A F substitutional on Se (FSe) in Zn₃SeS₂ (Cc, no. 9) was studied in DD-RSH-CAM, where its (+/-) level relative to the valence band maximum equals 2.77 eV and its (+/-) level's depth below the conduction band minimum equals 0.88 eV.
A F substitutional on O (FO) in SrO₃ (Aea2, no. 41) (site multiplicity 8, Wyckoff letter b, coordinates 0.12, 0.14, 0.62) was studied in r²SCAN with HSE06 band edges (remark: further charges may be stable; Its formation energy is below zero at every Fermi level, so either the crystal takes up this defect in bulk, or a competing phase that would limit it isn't listed), where its (0/-) level relative to the valence band maximum equals 1.72 eV and its (0/-) level's depth below the conduction band minimum equals 2.76 eV.
A H interstitial defect (Hᵢ) in PdNa₂P₂O₇ (C2/c, no. 15) was studied in HSE06 hybrid DFT, where its (+/0) level relative to the valence band maximum equals 2.38 eV, its (+/0) level's depth below the conduction band minimum equals 1.31 eV, its (0/-) level relative to the valence band maximum equals 3.11 eV and its (0/-) level's depth below the conduction band minimum equals 0.58 eV.
Within r²SCAN with HSE06 band edges, a Be substitutional on B (BeB) in okayamalite (Ca₂SiB₂O₇) (remark: further charges may be stable) is found to have a (0/-) level relative to the valence band maximum of 1.52 eV and a (0/-) level's depth below the conduction band minimum of 6.20 eV.